Computed values

crystal, symmetry, theory, computed band gap Eg [eV], experiment
zirconium dioxide, #12, GGA-PBEsol, 4.06, ZrO2 (phase not stated): band gap = 5.8 eV (indirect)
Ni1 Sb1 Te1, #31, HSE, 0.00, -